EAM (force field) predicts that TiAg4Cu5 (P3m1) has a shear modulus (Hill average) of 31.08 GPa, a Young's modulus (Hill average) of 85.26 GPa, an elastic constant C11 of 151.7 GPa, an elastic constant C12 of 100.2 GPa, an elastic constant C13 of 77.40 GPa and an elastic constant C33 of 183.9 GPa.

PET-OMat-S (machine-learned potential) gives Co7Al (Fm-3m) ((001) in-plane biaxial strain of +2.25%) a volume of 11.2 Å³/atom.

MACE-MPA-0 (machine-learned potential) predicts that TiMnIrSn (F-43m) (remark: without LO-TO splitting) has a highest zone-center phonon frequency of 213 cm-1.

MACE-MPA-0 (machine-learned potential) predicts that La12AlSn3 (P4/mmm) has a bulk modulus of 38 GPa.

DFT (PBEsol) gives CaCu2Zn3O6 (P31m) a volume of 12.3 Å³/atom.

HSE06 hybrid DFT predicts that zinc selenide (R3m) has a calculated band gap of 2.41 eV. When ZnSe (cubic, F-43m) is measured, the band gap is 2.6 eV.

r2SCAN meta-GGA gives ordered Hg0.5Zn0.5Se (Cm) (uniaxial strain ∥ [11-20]: -1.5%) an energy relative to the unstrained cell of 1.117 meV/atom and a uniaxial stress, positive in tension of -0.773 GPa.

DFT (PBEsol) gives ordered Cd0.625Hg0.375S (P3m1) a calculated smallest direct gap of 0.246 eV.

SevenNet-l3i5 (machine-learned potential) predicts that Mn2IrCo2PdGa2 (P-4m2) has a formation energy of -0.32 eV/atom.

HSE06 hybrid DFT gives CsKTeSe (P3m1) (uniaxial strain ∥ [11-20]: +1.2%) a volume of 45.5 Å³/atom.

PBEsol+DMFT predicts that MnGa2BiO8 (Cmmm) (on the lattice of MnGa2SbO8) has a largest lasting moment of a d shell in the paramagnet of 2.234 μB and a largest instantaneous moment of a d shell of 2.663 μB.

r2SCAN meta-GGA gives SiMnSe4 (C2/m) (on the lattice of TiMnSe4) a density of states within about 0.2 eV of the Fermi level of 0.114 states/eV per atom, a spin polarisation near the Fermi level of 25.51 % and a largest spin moment on one atom of 3.283 μB.

r2SCAN meta-GGA predicts that Sc4Bi3Se (Cmmm) (under an applied pressure of 1.5 GPa) has a calculated band gap of 0.00 eV.

HISS predicts that Hf4TaC5 (I4/m) has a density of states within about 0.2 eV of the Fermi level of 0.121 states/eV per atom.

r²SCAN+rVV10 gives hcp argon (under an applied pressure of 2 GPa) a calculated band gap of 9.88 eV. When Ar (solid) at ambient pressure is measured, the band gap is 14.2 eV (between occupied and unoccupied single-particle bands).

HSE06 hybrid DFT predicts that an atomically thin sheet of ordered SnSe0.75Te0.25 (in-plane εxx = εyy = +1.5%) has an ionization energy of 4.82 eV.

DFT (PBEsol) predicts that Ru5Co (Pmmm) has a volume of 12.9 Å³/atom.

optB88-vdW gives Hg3AsCl3 (Pm) a formation energy of -0.46 eV/atom.

optPBE-vdW predicts that CoPt7Ge4 (Pm) has a density of states within about 0.4 eV of the Fermi level of 0.390 states/eV per atom.

DFT (PBEsol) predicts that LaCu3Al2 (P6/mmm) has a formation energy of -0.31 eV/atom.

OFR2 gives Cd3GeS3Te (Amm2) a hole mass (harmonic mean over directions) of 0.681 m_e and a median energy of the optical transitions of 4.049 eV.

HSE06 hybrid DFT gives MnVSe3 (P21/m) ((001) in-plane biaxial strain of +2.25%) a calculated band gap of 0.00 eV.

DFT (PBEsol) predicts that AgCa2GaS4 (Pmn21) has a formation energy of -1.21 eV/atom.

PET-OMat-S (machine-learned potential) predicts that Fe3Al2Ge (P-3m1) has a shear modulus (Hill average) of 90.38 GPa, a Young's modulus (Hill average) of 230.9 GPa, an elastic constant C11 of 312.4 GPa, an elastic constant C12 of 114.0 GPa, an elastic constant C13 of 92.96 GPa and an elastic constant C33 of 332.8 GPa.